Within r2SCAN+D3(BJ), FrScTe2 in P63/mmc is found to have a volume of 36.2 Å³ per atom.

Within SevenNet-0 (machine-learned potential), rhombohedral Zr2AlC in R3m, No. 160 is found to have a volume of 17.6 Å³ per atom.

Within r2SCAN meta-GGA, orthorhombic RuGa2 in Fddd, No. 70 (+0.75% biaxial strain in the (001) plane) is found to have a longest distance from Ga to its first shell of neighbours of 2.804 Å and a strain normal to the (001) plane of -0.469 %.

Within HISS, fluorite-type LuH2 (+4.5% shear strain between [001] and [110]) is found to have a density of states within about 0.2 eV of the Fermi level of 0.155 states/eV per atom, a mean Fermi velocity of 9.028 10⁵ m/s, an energy relative to the unstrained cell of 5.796 meV/atom and a shear stress of 3.938 GPa.